r²SCAN predicts that Pb2CoTeO6 (C2/m) has a density of 8.99 g/cm³, an energy above competing phases of 75 meV/atom and a cohesive energy of 4.17 eV/atom. As measured, Pb2CoTeO6 (cubic, Fm-3m) has a density of 8.994 g/cm³ (single crystal, X-ray density from cell). r2SCAN+rVV10 predicts that monoclinic KNb(AsO4)2 (C2/c) has a bulk modulus of 31 GPa. r²SCAN predicts that tetragonal ZrCo4P2 (P4_2/mnm) (no spin) has a bulk modulus of 241 GPa. r2SCAN+U gives monoclinic NaCuMnO4 (C2/m) a formation energy of -1.50 eV/atom. r2SCAN+rVV10 gives orthorhombic Mn2CoSi (Pnma) a formation energy of -0.19 eV/atom. rev-vdW-DF2 predicts that rhombohedral ordered AuI0.5Br0.5 (R3) has a magnetic moment of 0.00 μB/atom. r2SCAN, of the electrons alone gives monoclinic PdGeF8 (C2) a refractive index of 1.702 and a birefringence of 0.135. r2SCAN+U gives tetragonal Li2NiAuO4 (I4/mmm) a formation energy of -1.10 eV/atom. r²SCAN predicts that orthorhombic U2VN3 (Immm) has a volume of 13.0 Å³/atom. GGA-PBE predicts that tetragonal potassium hexachloropalladate(IV) (P4/mnc) has a formation energy of -1.20 eV/atom. As measured, K2PdCl6 (Fm-3m) has a formation enthalpy of -1187 kJ/mol, or -1.367 eV/atom (single crystal, 298 K). GGA-PBE gives tetragonal Li3Sr5Ag (I4mm) a volume of 37.7 Å³/atom. r²SCAN gives rhombohedral LiNi3O6 (R3) a volume of 8.6 Å³/atom. GGA-PBE gives cubic Ta7Ge (Im-3m) a volume of 17.8 Å³/atom. r2SCAN+rVV10 gives monoclinic NbMoO5Br (Cm) a magnetic moment of 0.00 μB/atom. DD-r2SCANH with spin-orbit coupling predicts that KLaSe2 (R-3m) has an excess of the least direct gap over the band gap by DD-r2SCANH of 0.43 eV. r²SCAN gives rhombohedral GdScCl6 (R-3) a computed least direct gap of 3.91 eV. r²SCAN predicts that tetragonal Pd5Be2Tl (P4/mmm) has a bulk modulus of 158 GPa. r²SCAN predicts that hexagonal NbCrSi (P-62m) has a shear modulus of 113 GPa and a Young's modulus of 279 GPa. r²SCAN gives cubic Na2LiCuF6 (Fm-3m) a formation energy of -2.53 eV/atom. a learned potential, at 300 K with vibrations, on a structure that the potential relaxed and DFT didn't gives Fe2VSb3O12 (I41md) a volume at 300 K with vibrations by a learned potential of 10.93 Å³ per atom. r²SCAN predicts that hexagonal NaZnGe (P6_3/mmc) has a density of 4.60 g/cm³, an energy above competing phases of 89 meV/atom, a cohesive energy of 2.22 eV/atom and a states at Fermi level of 0.33 per eV per atom. r²SCAN gives TiCoB3 (Imma) a density of 5.66 g/cm³, an energy above competing phases of 39 meV/atom, a cohesive energy of 6.34 eV/atom and a states at Fermi level of 0.26 per eV per atom. vdW-DF3-opt2 gives P2Se2S (Cmc21) an exfoliation energy of 16.9 meV/Å². r²SCAN gives orthorhombic Th4Pa3Ru3 (Cmcm) a shear modulus of 27 GPa and a Young's modulus of 72 GPa. r2SCAN+U+rVV10 gives tetragonal Tl3CoCl5 (I4/mcm) a density of 5.75 g/cm³ and an energy above competing phases of 3 meV/atom. r²SCAN predicts that α-titanium has a density of 4.59 g/cm³, a cohesive energy of 4.67 eV/atom and a states at Fermi level of 0.811 per eV per atom. Experimentally, Ti (P63/mmc) has a density of 4.5 g/cm³ (α, hexagonal) and a cohesive energy of 4.85 eV per atom (tabulated as surface binding energy, taken equal to cohesive energy). r2SCAN+rVV10 gives monoclinic Ag2HgO2 (C2/c) a density of 8.84 g/cm³, an energy above competing phases of 62 meV/atom and a cohesive energy of 2.78 eV/atom. r²SCAN gives rhombohedral Mo2CH (R-3m) a formation energy of -0.12 eV/atom. r²SCAN predicts that aluminum has a shear modulus of 43 GPa and a Young's modulus of 113 GPa. When it is measured, the shear modulus is 25 GPa and the Young's modulus is 70 GPa (thin rod). r²SCAN predicts that ScB2CO6 (P1) has a magnetic moment of 0.00 μB/atom. HSE gives tetragonal Bi3ThO4F5 (P4/n) a computed band gap of 4.08 eV. r²SCAN gives ErRhSn (P-62m) a density of 10.53 g/cm³, an energy above competing phases of -78 meV/atom and a states at Fermi level of 0.54 per eV per atom.